Relaxed structures from a DFT study of interstitial He at the C core of the 90° Shockley partial in SiC (F-43m)

They can include metastable forms and reference structures, such as a clean host or a free molecule. Learned potentials proposed many of the starting structures, and made any amorphous part.

The defect in the perfect supercell (C288HeSi288, charge -2), relaxed in r2SCAN:
577
Lattice="16.0065 -15.0911 0 16.0065 15.0911 0 0 0 12.3218" pbc="T T T"
C 16.01 -13.206 -0.001
Si 17.787 -12.578 -0.001
C 12.451 -10.688 -0.001
C 21.339 -5.665 -0.001
Si 12.448 -5.033 -0.001
Si 17.783 -5.033 -0.001
Si 23.117 -5.04 -0.001
C 23.109 -3.153 0.003
C 28.466 -3.154 0.005
Si 19.56 -2.518 -0.001
Si 24.885 -2.537 0.021
C 3.559 -0.631 -0.001
C 19.558 -0.631 0
C 24.874 -0.614 0.039
C 30.246 -0.631 0.003
Si 0.007 -0.002 0.001
Si 21.334 -0.002 0.002
Si 26.691 0.017 0.021
C 10.671 1.882 -0.001
C 21.339 1.885 0
C 26.68 1.896 0.003
Si 7.114 2.512 -0.001
Si 12.449 2.511 -0.001
Si 23.116 2.519 0.002
C 12.45 4.396 -0.001
C 23.118 4.404 0
Si 8.893 5.025 -0.001
Si 14.228 5.026 -0.001
Si 24.898 5.03 -0.001
C 8.893 6.91 -0.001
C 14.228 6.912 -0.001
Si 10.673 7.535 0.001
C 10.674 9.418 0.003
Si 12.452 10.051 0.001
C 17.786 11.945 -0.001
Si 14.235 12.574 0.001
Si 15.119 -12.578 1.539
C 15.118 -10.691 1.539
C 20.453 -10.692 1.539
Si 11.56 -10.061 1.539
Si 16.896 -10.063 1.539
C 11.559 -8.176 1.539
C 16.895 -8.177 1.539
C 22.231 -8.178 1.539
Si 8.002 -7.546 1.539
Si 13.338 -7.547 1.539
Si 18.673 -7.548 1.539
C 8.002 -5.661 1.539
C 13.338 -5.662 1.539
C 18.672 -5.662 1.539
C 24.009 -5.664 1.539
Si 9.781 -5.032 1.539
Si 15.116 -5.033 1.539
Si 20.451 -5.034 1.539
Si 25.79 -5.04 1.541
C 25.79 -3.154 1.548
C 4.447 -3.146 1.539
C 9.781 -3.147 1.539
C 15.115 -3.147 1.539
C 20.448 -3.147 1.54
Si 6.225 -2.517 1.539
Si 11.559 -2.518 1.539
Si 16.893 -2.518 1.539
Si 22.224 -2.517 1.543
Si 27.568 -2.519 1.54
C 0.894 -0.631 1.541
C 6.225 -0.631 1.539
C 11.559 -0.632 1.539
C 16.892 -0.632 1.539
C 22.22 -0.63 1.545
C 27.573 -0.631 1.549
Si 2.671 -0.002 1.54
Si 8.004 -0.003 1.539
Si 13.337 -0.004 1.539
Si 18.67 -0.002 1.54
Si 29.352 -0.002 1.541
C 2.669 1.884 1.539
C 8.003 1.883 1.539
C 13.338 1.882 1.539
C 18.672 1.884 1.539
C 24.004 1.893 1.545
C 29.347 1.885 1.539
Si 4.447 2.513 1.539
Si 9.782 2.511 1.539
Si 15.116 2.512 1.539
Si 20.45 2.514 1.54
Si 25.785 2.518 1.542
C 9.782 4.397 1.539
C 15.117 4.398 1.539
C 20.451 4.401 1.539
C 25.787 4.403 1.54
Si 6.225 5.027 1.539
Si 11.561 5.024 1.54
Si 16.895 5.028 1.539
Si 22.229 5.031 1.54
C 11.562 6.909 1.541
C 16.896 6.914 1.539
C 22.23 6.917 1.539
Si 8.003 7.54 1.539
Si 13.34 7.54 1.54
Si 18.674 7.544 1.539
C 13.341 9.425 1.541
C 18.674 9.43 1.539
Si 15.119 10.057 1.54
Si 20.453 10.059 1.539
C 15.121 11.944 1.541
Si 16.899 12.573 1.54
Si 23.996 0.007 1.558
C 16.008 -13.207 3.079
Si 17.786 -12.578 3.079
C 12.449 -10.692 3.079
C 17.785 -10.692 3.079
Si 14.228 -10.063 3.079
Si 19.564 -10.063 3.079
C 8.891 -8.174 3.079
C 14.227 -8.177 3.079
C 19.563 -8.177 3.079
Si 10.67 -7.547 3.079
Si 16.006 -7.548 3.079
Si 21.342 -7.549 3.079
C 10.67 -5.661 3.079
C 16.005 -5.662 3.079
C 21.341 -5.662 3.079
Si 7.113 -5.032 3.079
Si 12.448 -5.033 3.079
Si 17.783 -5.033 3.079
Si 23.12 -5.034 3.079
C 7.114 -3.146 3.079
C 12.448 -3.147 3.079
C 17.782 -3.147 3.079
C 23.119 -3.146 3.08
C 28.458 -3.148 3.079
Si 3.558 -2.517 3.079
Si 8.892 -2.518 3.079
Si 14.226 -2.518 3.079
Si 19.559 -2.518 3.08
Si 24.898 -2.517 3.083
C 3.56 -0.631 3.079
C 8.893 -0.632 3.079
C 14.226 -0.632 3.079
C 19.557 -0.631 3.081
C 24.896 -0.63 3.086
C 30.239 -0.632 3.081
Si 0.003 -0.003 3.08
Si 5.337 -0.002 3.079
Si 10.671 -0.004 3.079
Si 16.003 -0.003 3.079
Si 21.334 -0.001 3.082
Si 26.676 -0.002 3.083
C 5.336 1.884 3.079
C 10.671 1.882 3.079
C 16.005 1.883 3.079
C 21.338 1.886 3.08
C 26.676 1.885 3.08
Si 7.115 2.512 3.079
Si 12.449 2.511 3.079
Si 17.783 2.513 3.079
Si 23.116 2.519 3.082
Si 28.456 2.513 3.079
C 7.114 4.398 3.079
C 12.45 4.396 3.079
C 17.784 4.399 3.079
C 23.117 4.405 3.081
Si 8.893 5.026 3.079
Si 14.228 5.026 3.079
Si 19.562 5.029 3.079
Si 24.897 5.031 3.08
C 8.893 6.912 3.079
C 14.229 6.912 3.08
C 19.563 6.915 3.079
Si 10.672 7.539 3.08
Si 16.007 7.542 3.079
Si 21.341 7.545 3.079
C 10.673 9.425 3.08
C 16.008 9.428 3.079
C 21.341 9.431 3.079
Si 12.451 10.056 3.08
Si 17.786 10.058 3.079
C 17.787 11.944 3.08
Si 14.23 12.573 3.08
Si 15.118 -12.579 4.619
C 15.117 -10.692 4.619
C 20.453 -10.692 4.619
Si 11.559 -10.063 4.619
Si 16.896 -10.063 4.619
C 11.559 -8.177 4.619
C 16.895 -8.177 4.619
C 22.231 -8.177 4.619
Si 8.002 -7.546 4.619
Si 13.338 -7.548 4.619
Si 18.674 -7.548 4.619
C 8.002 -5.66 4.619
C 13.337 -5.662 4.619
C 18.673 -5.662 4.619
C 24.01 -5.663 4.619
Si 9.781 -5.032 4.619
Si 15.116 -5.034 4.619
Si 20.451 -5.033 4.619
Si 25.789 -5.035 4.619
C 4.447 -3.146 4.619
C 9.781 -3.146 4.619
C 15.115 -3.147 4.619
C 20.45 -3.146 4.619
C 25.789 -3.148 4.619
Si 6.225 -2.517 4.619
Si 11.559 -2.518 4.619
Si 16.892 -2.518 4.619
Si 22.228 -2.517 4.619
Si 27.568 -2.518 4.619
C 0.892 -0.632 4.619
C 6.226 -0.631 4.619
C 11.559 -0.632 4.619
C 16.891 -0.632 4.619
C 22.227 -0.63 4.619
C 27.568 -0.632 4.619
Si 2.67 -0.002 4.619
Si 8.004 -0.003 4.619
Si 13.337 -0.004 4.62
Si 18.668 -0.002 4.619
Si 24.006 -0.001 4.619
Si 29.347 -0.003 4.619
C 2.669 1.884 4.619
C 8.004 1.883 4.619
C 13.338 1.882 4.619
C 18.671 1.884 4.619
C 24.006 1.887 4.619
C 29.346 1.884 4.619
Si 4.447 2.513 4.619
Si 9.782 2.511 4.619
Si 15.116 2.511 4.619
Si 20.449 2.515 4.619
Si 25.786 2.515 4.619
C 9.782 4.397 4.619
C 15.117 4.398 4.619
C 20.45 4.401 4.619
C 25.787 4.401 4.619
Si 6.225 5.027 4.619
Si 11.561 5.025 4.619
Si 16.895 5.027 4.619
Si 22.228 5.033 4.619
C 11.562 6.911 4.619
C 16.896 6.914 4.619
C 22.229 6.918 4.619
Si 8.003 7.542 4.619
Si 13.34 7.541 4.619
Si 18.674 7.543 4.619
C 13.34 9.428 4.619
C 18.675 9.43 4.619
Si 15.118 10.057 4.619
Si 20.453 10.059 4.619
C 15.119 11.944 4.619
Si 16.898 12.573 4.619
C 16.008 -13.207 6.159
Si 17.786 -12.578 6.159
C 12.449 -10.692 6.16
C 17.785 -10.692 6.159
Si 14.228 -10.063 6.16
Si 19.564 -10.063 6.16
C 8.891 -8.175 6.159
C 14.227 -8.177 6.16
C 19.563 -8.177 6.16
Si 10.67 -7.547 6.159
Si 16.006 -7.548 6.16
Si 21.342 -7.549 6.16
C 10.67 -5.661 6.16
C 16.005 -5.662 6.159
C 21.341 -5.662 6.159
Si 7.113 -5.032 6.16
Si 12.448 -5.033 6.16
Si 17.783 -5.034 6.159
Si 23.12 -5.034 6.159
C 7.114 -3.146 6.16
C 12.448 -3.147 6.16
C 17.782 -3.147 6.159
C 23.119 -3.146 6.158
C 28.458 -3.148 6.159
Si 3.558 -2.517 6.159
Si 8.892 -2.518 6.16
Si 14.226 -2.518 6.16
Si 19.559 -2.518 6.159
Si 24.898 -2.517 6.155
C 3.559 -0.631 6.159
C 8.893 -0.632 6.16
C 14.226 -0.632 6.16
C 19.557 -0.631 6.158
C 24.897 -0.63 6.152
C 30.239 -0.632 6.158
Si 0.003 -0.003 6.159
Si 5.337 -0.002 6.159
Si 10.671 -0.004 6.16
Si 16.003 -0.003 6.16
Si 21.334 -0.001 6.157
Si 26.676 -0.002 6.155
C 5.336 1.884 6.159
C 10.671 1.882 6.16
C 16.005 1.883 6.16
C 21.338 1.886 6.158
C 26.676 1.885 6.159
Si 7.115 2.512 6.159
Si 12.45 2.51 6.16
Si 17.783 2.513 6.16
Si 23.116 2.519 6.157
Si 28.456 2.513 6.159
C 7.114 4.398 6.159
C 12.45 4.396 6.159
C 17.784 4.399 6.16
C 23.117 4.404 6.158
Si 8.893 5.026 6.159
Si 14.228 5.026 6.159
Si 19.562 5.029 6.16
Si 24.897 5.031 6.159
C 8.893 6.912 6.159
C 14.229 6.912 6.159
C 19.563 6.915 6.16
Si 10.672 7.539 6.159
Si 16.007 7.542 6.159
Si 21.341 7.545 6.16
C 10.673 9.425 6.158
C 16.008 9.428 6.159
C 21.341 9.431 6.16
Si 12.451 10.056 6.159
Si 17.786 10.058 6.159
C 17.787 11.944 6.159
Si 14.23 12.573 6.159
Si 15.119 -12.578 7.699
C 15.118 -10.692 7.7
C 20.453 -10.692 7.7
Si 11.56 -10.062 7.699
Si 16.896 -10.063 7.7
C 11.559 -8.176 7.7
C 16.895 -8.177 7.7
C 22.231 -8.178 7.7
Si 8.002 -7.546 7.7
Si 13.338 -7.548 7.7
Si 18.673 -7.549 7.7
C 8.002 -5.661 7.7
C 13.338 -5.662 7.7
C 18.672 -5.662 7.699
C 24.009 -5.665 7.699
Si 9.781 -5.032 7.7
Si 15.116 -5.033 7.7
Si 20.45 -5.034 7.699
Si 25.79 -5.04 7.697
C 25.79 -3.154 7.69
C 4.447 -3.146 7.7
C 9.781 -3.146 7.7
C 15.115 -3.147 7.7
C 20.448 -3.147 7.698
Si 6.225 -2.517 7.7
Si 11.559 -2.518 7.7
Si 16.893 -2.518 7.7
Si 22.224 -2.517 7.696
Si 27.568 -2.519 7.698
C 0.894 -0.631 7.698
C 6.225 -0.631 7.7
C 11.559 -0.632 7.7
C 16.892 -0.632 7.7
C 22.22 -0.63 7.694
C 27.574 -0.631 7.69
Si 2.671 -0.002 7.699
Si 8.003 -0.003 7.7
Si 13.337 -0.004 7.7
Si 18.67 -0.002 7.699
Si 23.996 0.007 7.68
Si 29.352 -0.002 7.697
C 2.669 1.884 7.699
C 8.004 1.883 7.7
C 13.338 1.882 7.7
C 18.672 1.884 7.7
C 24.004 1.893 7.694
C 29.347 1.885 7.699
Si 4.447 2.513 7.699
Si 9.782 2.511 7.7
Si 15.116 2.512 7.7
Si 20.45 2.514 7.699
Si 25.785 2.518 7.696
C 9.782 4.397 7.699
C 15.117 4.398 7.7
C 20.451 4.401 7.7
C 25.787 4.403 7.698
Si 6.225 5.027 7.7
Si 11.561 5.024 7.699
Si 16.895 5.028 7.7
Si 22.229 5.031 7.699
C 11.562 6.909 7.698
C 16.896 6.914 7.7
C 22.23 6.917 7.699
Si 8.003 7.54 7.699
Si 13.34 7.54 7.699
Si 18.674 7.544 7.7
C 13.341 9.425 7.698
C 18.674 9.43 7.7
Si 15.119 10.057 7.699
Si 20.452 10.059 7.7
C 15.121 11.944 7.698
Si 16.899 12.573 7.699
C 16.009 -13.206 9.239
Si 17.787 -12.578 9.24
C 12.451 -10.688 9.24
C 17.786 -10.692 9.24
Si 14.229 -10.061 9.24
Si 19.564 -10.064 9.24
C 8.891 -8.175 9.24
C 14.228 -8.175 9.24
C 19.562 -8.178 9.24
Si 21.34 -7.551 9.24
Si 10.67 -7.547 9.24
Si 16.006 -7.548 9.24
C 10.67 -5.661 9.24
C 16.005 -5.662 9.24
C 21.339 -5.665 9.24
Si 7.113 -5.032 9.24
Si 12.448 -5.033 9.24
Si 17.783 -5.033 9.24
Si 23.117 -5.04 9.24
C 23.109 -3.153 9.236
C 28.466 -3.154 9.234
C 7.114 -3.146 9.24
C 12.448 -3.147 9.24
C 17.782 -3.147 9.24
Si 3.558 -2.517 9.24
Si 8.892 -2.518 9.24
Si 14.227 -2.518 9.24
Si 19.56 -2.518 9.239
Si 24.885 -2.537 9.217
C 3.559 -0.631 9.24
C 8.892 -0.632 9.24
C 14.226 -0.632 9.24
C 19.558 -0.631 9.239
C 24.874 -0.614 9.199
C 30.246 -0.631 9.236
Si 0.007 -0.002 9.237
Si 5.337 -0.003 9.24
Si 10.671 -0.004 9.24
Si 16.004 -0.003 9.24
Si 21.334 -0.001 9.236
Si 26.691 0.017 9.217
C 5.336 1.883 9.24
C 10.671 1.882 9.24
C 16.005 1.883 9.24
C 21.339 1.886 9.239
C 26.68 1.896 9.236
Si 7.114 2.511 9.24
Si 12.449 2.511 9.24
Si 17.783 2.513 9.24
Si 23.116 2.519 9.236
Si 28.461 2.518 9.24
C 7.114 4.397 9.24
C 12.45 4.397 9.24
C 17.784 4.399 9.24
C 23.118 4.404 9.239
Si 8.893 5.025 9.24
Si 14.228 5.026 9.24
Si 19.562 5.029 9.24
Si 24.898 5.03 9.24
C 8.892 6.91 9.239
C 14.228 6.912 9.24
C 19.563 6.915 9.24
Si 10.673 7.535 9.238
Si 16.006 7.542 9.24
Si 21.341 7.545 9.24
C 10.674 9.418 9.236
C 16.007 9.429 9.24
C 21.341 9.431 9.24
Si 12.452 10.051 9.237
Si 17.785 10.058 9.24
C 17.786 11.945 9.24
Si 14.235 12.574 9.238
Si 15.123 -12.573 10.78
C 15.12 -10.688 10.78
C 20.452 -10.694 10.78
Si 11.56 -10.061 10.78
Si 16.897 -10.062 10.78
C 11.56 -8.175 10.78
C 16.896 -8.176 10.78
C 22.229 -8.182 10.78
Si 8.002 -7.547 10.78
Si 13.338 -7.547 10.78
Si 18.674 -7.548 10.78
C 8.002 -5.661 10.78
C 13.338 -5.661 10.78
C 18.673 -5.662 10.78
C 24.004 -5.673 10.78
Si 25.788 -5.061 10.78
Si 9.781 -5.032 10.78
Si 15.116 -5.033 10.78
Si 20.451 -5.034 10.78
C 25.788 -3.199 10.78
C 4.447 -3.146 10.78
C 9.781 -3.146 10.78
C 15.116 -3.147 10.78
C 20.45 -3.147 10.78
Si 6.225 -2.517 10.78
Si 11.559 -2.518 10.78
Si 16.894 -2.518 10.78
Si 22.228 -2.518 10.78
Si 27.594 -2.537 10.78
He 25.789 -1.261 10.78
C 0.893 -0.631 10.78
C 6.225 -0.631 10.78
C 11.559 -0.632 10.78
C 16.893 -0.632 10.78
C 22.217 -0.63 10.78
C 27.615 -0.614 10.78
Si 2.67 -0.002 10.78
Si 8.003 -0.003 10.78
Si 13.338 -0.004 10.78
Si 18.671 -0.003 10.78
Si 23.982 0.017 10.78
Si 29.371 0.006 10.78
C 2.669 1.884 10.78
C 8.003 1.883 10.78
C 13.338 1.882 10.78
C 18.672 1.884 10.78
C 24.003 1.896 10.78
C 29.354 1.892 10.78
Si 4.447 2.512 10.78
Si 9.782 2.511 10.78
Si 15.116 2.512 10.78
Si 20.451 2.514 10.78
Si 25.787 2.515 10.78
C 9.782 4.397 10.78
C 15.117 4.398 10.78
C 20.451 4.4 10.78
C 25.787 4.401 10.78
Si 6.224 5.025 10.78
Si 11.561 5.024 10.78
Si 16.895 5.028 10.78
Si 22.23 5.03 10.78
C 11.561 6.91 10.78
C 16.895 6.914 10.78
C 22.23 6.916 10.78
Si 8 7.535 10.78
Si 13.339 7.54 10.78
Si 18.674 7.543 10.78
C 13.34 9.427 10.78
C 18.674 9.43 10.78
Si 15.118 10.057 10.78
Si 20.452 10.059 10.78
C 15.12 11.944 10.78
Si 16.898 12.574 10.78
C 17.786 -10.692 12.321
Si 14.229 -10.061 12.32
Si 19.564 -10.064 12.321
C 8.891 -8.175 12.32
C 14.228 -8.175 12.321
C 19.562 -8.178 12.321
Si 21.34 -7.551 12.32
Si 10.67 -7.547 12.321
Si 16.006 -7.547 12.321
C 10.67 -5.661 12.321
C 16.005 -5.661 12.321
Si 7.113 -5.032 12.32
C 7.114 -3.146 12.32
C 12.448 -3.147 12.321
C 17.782 -3.147 12.321
Si 3.558 -2.517 12.321
Si 8.892 -2.518 12.32
Si 14.227 -2.518 12.321
C 8.892 -0.632 12.32
C 14.226 -0.632 12.321
Si 5.337 -0.003 12.321
Si 10.671 -0.004 12.321
Si 16.004 -0.003 12.321
C 5.336 1.883 12.321
C 16.005 1.883 12.32
Si 17.783 2.513 12.32
Si 28.461 2.518 12.32
C 7.114 4.397 12.321
C 17.784 4.399 12.32
Si 19.562 5.029 12.32
C 19.563 6.915 12.32
Si 16.006 7.542 12.32
Si 21.341 7.545 12.32
C 16.007 9.429 12.32
C 21.341 9.431 12.32
Si 17.785 10.058 12.32
